First-principles data

| compound | symmetry | method | formation energy from the elements [eV atom⁻¹] |
|---|---|---|---|
| CsHTe | Amm2, No. 38 | r2SCAN+rVV10 | -0.72 |
| LaPt2Ge | Pnma, No. 62 | r2SCAN meta-GGA | -1.06 |
| SrLaZnIn | F-43m, No. 216 | r2SCAN meta-GGA | -0.42 |
| Rb2YbI4 | I4/mmm, No. 139 | r2SCAN+rVV10 | -1.69 |
| Cs2InCrF6 | Fm-3m | r2SCAN+U | -2.86 |
| Cu3GeF8 | C222 | r2SCAN+U | -1.94 |
| Sc6NiCu | I4/mmm, No. 139 | r2SCAN meta-GGA | -0.14 |
| CoTh2Br2 | C2/m, No. 12 | r2SCAN+rVV10 | -1.12 |
| Eu5Si3O12F | P-1, No. 2 | r2SCAN meta-GGA | -3.41 |
| Sc3Ni4Ge4 | Immm | r2SCAN meta-GGA | -0.76 |
| Nb4MoS8 | P63/mmc | r2SCAN meta-GGA | -1.25 |
| Sc2AuAl2 | P4/mbm, No. 127 | r2SCAN meta-GGA | -0.63 |
| VPd6Au5 | Cmmm, No. 65 | r2SCAN meta-GGA | -0.17 |
| Ti3IrAl2C | Fd-3m, No. 227 | r2SCAN meta-GGA | -0.91 |
| MgCoRhGa | F-43m, No. 216 | r2SCAN meta-GGA | -0.38 |
| C36H42Cr | C2, No. 5 | r2SCAN+rVV10 | -0.01 |
| La2Ag3Sn2 | C2/m, No. 12 | r2SCAN meta-GGA | -0.51 |
| Nb6CoRu5 | C2/m, No. 12 | r2SCAN meta-GGA | -0.22 |
| CoAsTe | Pbca, No. 61 | r2SCAN meta-GGA | -0.22 |
| FrUBr6 | R-3m, No. 166 | r2SCAN+U | -1.59 |
| Na2TlRuCl8 | P2/m, No. 10 | r2SCAN+rVV10 | -1.29 |
| Ba2CaAs2 | P2_1/c, No. 14 | r2SCAN+rVV10 | -1.38 |
| Ca2RhP | Amm2 | r2SCAN meta-GGA | -0.93 |
| C6H11N7O4 | P-1 | r2SCAN+rVV10 | -0.52 |